DFT results

| Compound | Symmetry | System | Theory | Remark | Result |
|---|---|---|---|---|---|
| Cu2O(100) with 5.6 bridging OH per nm² (a model of copper's native oxide) | - | reaction C4H12NOSi* + H* → C4H13NOSi at a full inhibitor layer of bis(dimethylamino)dimethylsilane (bound by SiMe2(NMe2)2 + H* → SiC4H12N* + C2H7N; 1.4 per nm²), 1.43 nm² cell | transition-state theory on r2SCAN+rVV10 | this method missed its lab check on layers' densities and losses; a higher saddle may lie on the way; its electronic state is in doubt; the saddle may be that of another motion | log10 of the net rate per site in s⁻¹ at 150 °C, ignoring competing reactions -21.8; log10 of the net rate per site in s⁻¹ at 250 °C, ignoring competing reactions -13.9; log10 of the net rate per site in s⁻¹ at 350 °C, ignoring competing reactions -8.6; log10 of the net rate per site in s⁻¹ at 450 °C, ignoring competing reactions -4.8 |
| Mo$_{5}$Ge$_{3}$C | P6$_{3}$/mcm | r2SCAN structure | HSE06 + Boltzmann transport with a constant mean free path | not checked against measurements | [ρ(B) − ρ(0)]/ρ(0) (orbital, B ⊥ J, mean of three axes, Bλ = 100 T nm) 1.8 %; [ρ(B) − ρ(0)]/ρ(0) (orbital, B ⊥ J, mean of three axes, Bλ = 1000 T nm) 62 %; longitudinal orbital magnetoresistance Δρ/ρ at Bℓ = 100 T nm, averaged over three axes 0.69 %; longitudinal orbital magnetoresistance Δρ/ρ at Bℓ = 1000 T nm, averaged over three axes 16 % |
| hafnium zirconate | Pc | F substituting for O, polar orthorhombic phase, Hf and Zr in alternate (001) planes, charge 0, spin 1/2, on the O site with 1 Hf and 2 Zr at a mean 2.11 Å, about C1 symmetry, nucleus: Hf with 7 O at 2.05 to 2.25 Å, 3.25 Å from the atom with the most spin | r2SCAN on HSE06 geometries | hardly checked against measurements for such a metal; the isotropic part lacks core polarization | ¹⁷⁷Hf Fermi contact hyperfine interaction -12.8 MHz; ¹⁷⁷Hf anisotropic hyperfine parameter b (A∥ = a + 2b) 2.37 MHz |
| PtAl2 | Fm-3m | C trapped at a vacancy of Pt, C next to 8 Al, including the vacancy's formation, C taken from CH4 with release of H2, removed Pt referred to the pure element | RPBE on rescaled r2SCAN geometries | not checked against measurements | solution energy E$_{sol}$ excluding zero-point energy 5.17 eV; solution energy including r2SCAN zero-point energy 4.56 eV |
| single Li atom on free-standing monolayer 1H-WS$_{2}$ with a single W vacancy | - | - | r2SCAN+rVV10 | this method missed its lab check | binding energy at the most stable site, relative to the free atom (positive = bound) 4.37 eV; penetration transition-state energy vs. free atom -3.62 eV; formation energy at the most stable site, referenced to bulk Li -2.75 eV; E$_{TS}$ for penetration vs. bulk Li -2.00 eV; most favorable site energy, adatom on the perfect sheet as reference -2.92 eV; energy relative to an adatom on the pristine sheet at the transition state for passing through -2.18 eV |
| clean Si(001)-(2×1) capped with a single atomic layer of Ge | - | reaction S (adatom) + Ge (top layer) → S (top layer) + Ge (adatom) (an adatom's exchange into the top layer), 2.36 nm² cell | RPBE//r2SCAN+rVV10 | not checked against measurements; a spin crossing wasn't calculated; its electronic state is in doubt | barrier height 0.93 eV; reverse barrier height E$_{b}$,rev 1.44 eV |
| reaction [Ru(C$_{3}$H$_{2}$O$_{4}$)(H$_{2}$O)$_{4}$]⁺ + C$_{3}$H$_{2}$O$_{4}$²⁻ ⇌ [Ru(C$_{3}$H$_{2}$O$_{4}$)$_{2}$(H$_{2}$O)$_{2}$]⁻ + 2 H$_{2}$O in aqueous solution | - | ligand, in any protonation state: malonate | r2SCAN-D4/SMD//B3LYP-D4 with 12 explicit outer waters | the same calculation in ωB97M-V/SMD missed its lab check; the method's mean absolute error on like measurements is 1.9 log units | lg K for complex formation at 25 °C 6.4 |
| rs-AlN with 16.7 cation% Ga | - | stress-free, one quasi-random Al40Ga8N48 cell | LDA | the same calculation in r2SCAN+rVV10 missed its lab check | relative energy with respect to the wurtzite phase 333.9 meV per formula unit |
| O at the asymmetric 35.4° grain boundary (1 -4 1)/(-11 -4 5) (Σ27) in fcc Cu | - | lowest arrangement found, 2.46 solute atoms per nm² | r2SCAN + Landauer transport | this method missed its lab check on pure metals' clean boundaries; the solute changed the boundary's structure | ΔRA relative to the clean boundary 0.326 fΩ m²; ASR (area-specific resistance) 0.493 fΩ m²; ⟨R⟩, average electron reflection probability 35.8 %; areal Landauer conductance 0.7258 ×10¹⁵ S/m² |
| HfCl$_{4}$ on clean α-Al$_{2}$O$_{3}$(0001) | - | coverage 0.73 per nm², intact | HSE06-D3//r2SCAN+rVV10 | not checked against measurements; at best metastable, as a reacted form is lower in r2SCAN+rVV10 | E$_{ads}$ (negative for stable adsorption) -4.61 eV |
| bare RuAl(110) | - | Si atom (bonded to 3 H and N) of intact adsorbed SiH3(NEt2), coverage 1.00 per nm² | r2SCAN ΔSCF on r2SCAN+rVV10 geometries | not checked against measurements; at best metastable, as a reacted form is lower | initial-state part of the Si 2p3/2 shift (relative to Si bonded to 3 H and N in gaseous SiH3(NEt2), after adding the adsorbate-free surface's work function) 1.02 eV |
| gaseous GaH(AsH3)⁻ | - | doublet, anion of: (arsine)hydridogallium | ωB97X-D3(BJ) | - | zero-point vibrational energy 0.727 eV; lowest normal-mode frequency (harmonic) 120 cm⁻¹; highest vibrational frequency in the harmonic approximation 2216 cm⁻¹ |
| Si(100)-(2×1):F with one F on each dimer atom | - | etch step (*Si)SiF3 → *SiF + SiF2(g) (SiF2 leaving; once the site has reacted with 2 F2; Ge in place of one of the site's Si neighbours), 1.18 nm² cell | ωB97M-V//r2SCAN+rVV10 | not checked against measurements | E$_{rxn}$ to the adsorbed product state 2.02 eV |
| cyclo[CH(SiCl3)CHCHCHCH] adsorbed on Sc/Si-terminated ScSi(010) (axes c < a < b) | - | - | detailed balance with unit sticking on r2SCAN+rVV10//rev-vdW-DF2 | the same calculation in rev-vdW-DF2 missed its lab check on binding energies; some starts fell apart, so it may be short-lived | log10 of the desorption rate constant in s⁻¹ at 200 °C -2.3; log10 of the desorption rate constant in s⁻¹ at 300 °C 1.2; log10 of the desorption rate constant in s⁻¹ at 400 °C 3.6 |
| CCN adsorbed on Al-terminated Al3Ta(110) | - | - | rev-vdW-DF2 | this method missed its lab check | formation energy (gas-phase references: CH$_{4}$, NH$_{3}$, H$_{2}$) 3.61 eV |
| the gas-phase dissociative ionization e⁻ + MoO2ClBr → MoO2Br⁺ + Cl + 2 e⁻ | - | - | CCSD(T)//ωB97X-D3(BJ) | not checked against measurements; some of this molecule's thresholds have a large triples correction | thermochemical threshold E$_{th}$(0 K) 13.35 eV |
| interstitial H in amorphous In-Ga-Zn oxide (In:Ga:Zn = 3:2:1) | - | Fermi level at the conduction band minimum, against ½H2 | HISS | a learned potential made the glass; not checked against measurements | standard deviation among samples of the formation energy at the energetically most favorable site, charge +1 0.17 eV; s.d. across samples of the lowest-energy-site defect formation energy (charge state -1, hydride-only data for charge state -1) 0.19 eV |
| amorphous InGaZnO$_{4}$ (a-InGaZnO$_{4}$) | - | In atom (neighbours O at 2.11, 2.12, 2.13 and 2.27 Å; nearest metal Zn at 3.04 Å; 2.05 Å from the defect) with the most spin in its sphere at an O vacancy (charge +1; the missing O was bonded to 1 In and 3 Zn; nearest metals Zn at 2.0 Å, In at 2.1 Å, Zn at 2.2 Å, Zn at 2.5 Å and Zn at 3.4 Å) | r²SCAN | not checked against measurements; a learned potential made the glass; it may ionize in a larger cell; this method's Ga and In couplings were 30 to 70% too small in two measured radicals; the isotropic part lacks core polarization; this form is never the stable one in HSE06 | ¹¹⁵In hyperfine tensor average (A$_{xx}$ + A$_{yy}$ + A$_{zz}$)/3 2789 MHz; principal ¹¹⁵In hyperfine coupling constant of least magnitude 2733 MHz; middle eigenvalue of the In-115 hyperfine matrix (ordered by magnitude) 2737 MHz; ¹¹⁵In hyperfine interaction along the principal axis of strongest coupling 2898 MHz |
| GaAs(100)-(2×2), ending in As-S pairs | - | surface As atom (bonded to S and 2 Ga; level with the surface's top heavy atom; one of 4 alike) | r2SCAN on r2SCAN+rVV10 geometries | - | atoms-in-molecules (AIM) charge on As in the ground state -0.10 e; final-state partial charge on As from Bader analysis, including the charge of the core hole -0.21 e |
| the reaction MoF6* + H* → MoF5* + HF* on Mo/N-terminated β-Mo2N(001) | - | - | harmonic transition-state theory on RPBE//rev-vdW-DF2 | the saddle has no imaginary mode on a rigid slab; a lower path, on which other bonds change too, may exist | 200 °C forward rate constant per site at unit coverages, log10(k/s⁻¹) -4.5; 300 °C forward rate constant per site at unit coverages, log10(k/s⁻¹) -1.9; 400 °C forward rate constant per site at unit coverages, log10(k/s⁻¹) 0.0 |
| diamond-cubic Ge | Fd-3m | Al on Ge's site, charge -1, no free-carrier scattering, 1e20 defects/cm³ | PBEsol (partly with r2SCAN force constants) + T-matrix and Boltzmann transport | the same calculation in r2SCAN missed its lab check on dopants that give free carriers; the host's gap nearly or wholly closes in this functional | average phonon-defect relaxation rate 1/τ at 0.5 THz, mass mismatch only 0.0054 ns⁻¹; average phonon-defect relaxation rate 1/τ at 1 THz, mass mismatch only 0.093 ns⁻¹; average phonon-defect relaxation rate 1/τ at 1.5 THz, mass mismatch only 0.66 ns⁻¹; average phonon-defect relaxation rate 1/τ at 2 THz, mass mismatch only 4.2 ns⁻¹; average phonon-defect relaxation rate 1/τ at 3 THz, mass mismatch only 19 ns⁻¹; average phonon-defect relaxation rate 1/τ at 4 THz, mass mismatch only 4.3 ns⁻¹ |
| gas-phase silylation reaction Ni(CH$_{2}$CHCH$_{2}$)$_{2}$ + SiH$_{4}$ → Ni(CH$_{2}$CHCH$_{2}$)(SiH$_{3}$) + CH$_{3}$CHCH$_{2}$ | - | - | PW6B95-D3(BJ)//ωB97X-D3(BJ) | not checked against measurements | ΔH$_{r}$(T = 298 K) 97.1 kJ/mol |
| magnesia | - | F in an interstitial position, charge -1 | r²SCAN | - | isotropic on-site force constant of F 22.2 eV/Å² |
| gaseous OCFCO | - | - | ωB97M-V//ωB97X-D3(BJ) | not checked against measurements | adiabatic ionization potential 8.75 eV |
| Co→Al substitution (Co in place of Al) at the Σ3 (112)[1-10] symmetric tilt GB in CsCl-structure NiAl | - | one solute atom per 0.80 nm² | r²SCAN | not checked against measurements; may not be fully relaxed | minimum segregation energy over all sites, relative to a substitutional site in bulk NiAl (negative if bound) -0.29 eV |
| a-MoO$_{3}$ with 4.1 OH/nm² (Mo native oxide model) | - | tetrakis(dimethylamido)hafnium adsorbed on a full inhibitor layer of aniline (bound by aniline + OH* → C6H6N* + H2O; 2.7 per nm²), 1.46 nm² cell | r2SCAN+rVV10 | one patch of a glass that a learned potential made | nearest-neighbor distance from the molecule's Hf to surface O 2.17 Å; precursor Hf height above the top non-hydrogen atom of the undisturbed layer -1.3 Å; net molecular charge in the adsorbed state (Bader partitioning) 0.87 e |
| Y in place of Hf at the 180° domain wall on (010) in polar orthorhombic (Pca21) Hf0.5Zr0.5O2 | - | with the tetragonal pattern kept and the polar layers in register, cations ordered in planes that alternate along c, charge -1, defect at (0, 0, 0) of the non-polar parent's cell, one defect per 53 Å² of wall, wall moving with oxygen staying in its cation tetrahedron | PBEsol on r2SCAN+rVV10 geometries | not checked against measurements | domain-wall propagation barrier in the absence of the defect, at equal wall area 0.127 eV |
| the reaction MoF6(g) + 3/4 Si2Cl6(g) + 9/4 H2(g) → Mo(s) + 3/2 SiF4(g) + 9/2 HCl(g) | - | - | r2SCAN+rVV10//rev-vdW-DF2 | this method missed its lab check, putting depositions too far uphill | electronic reaction energy ΔE$_{r}$ -3.07 eV; Δ$_{r}$G at 200 °C, p$_{i}$ = 1 bar for every gas -4.46 eV; Δ$_{r}$G at 300 °C, p$_{i}$ = 1 bar for every gas -4.74 eV; Δ$_{r}$G at 400 °C, p$_{i}$ = 1 bar for every gas -5.02 eV |
| fifth transition state in the aqueous oxidation of the Si-P bond of SiH2(OH)-PH2 (a cluster model of phosphorus-doped silicon) by peracetic acid | - | 3 further explicit waters, etchant at 1 mol/L, multistep oxidation; at this point: Si-P breaks and 2 H transfers | ωB97M-V/SMD//B3LYP-D4 | - | bond order (Wiberg) of the Si–P linkage to the departing fragment 0.59; intrinsic atomic orbital partial charge on the central silicon atom 1.12 e; charge of the departing P atom in the intrinsic atomic orbital basis 0.84 e |
| amorphous Ga2O3 | - | O atom (bonded to 3 Ga; 3.47 Å from the defect) at an O vacancy (charge 0; the missing O was bonded to 3 Ga; nearest metals Ga at 1.6 Å, Ga at 1.6 Å, Ga at 3.0 Å, Ga at 3.1 Å and Ga at 3.8 Å) | LAK on r2SCAN geometries | such values missed their lab check; a learned potential made the glass; the sign means little, as η is near 1 | ¹⁷O quadrupole coupling C_Q (eQV_zz/h) -5.07 MHz |
| Al vacancy on Al-terminated D023 Al3Zr(001) | - | ideal cut, lowest-energy termination | RPBE | not checked against measurements; this ideal face wouldn't be stable in equilibrium | effective formation energy at 300 °C relative to the stoichiometric bulk crystal 0.32 eV |
| HfO2 | Pca21 | N on O's site next to Ti on Hf's site, in its lowest form at each charge | DD-r2SCAN | not checked against measurements | ΔV$_{rel}$ (q = +3, E$_{F}$ = E$_{V}$) 0.8 Å3; relaxation volume at charge +3, Fermi level at the bottom of the conduction band 6.2 Å3; strain derivative of the defect formation energy, dE_f/dε, for biaxial tension in the (001) plane, q = +3, E$_{F}$ at the VBM 0 meV/%; strain derivative of the defect formation energy under uniaxial tension along [100], charge state +3, Fermi level at the VBM -17 meV/% |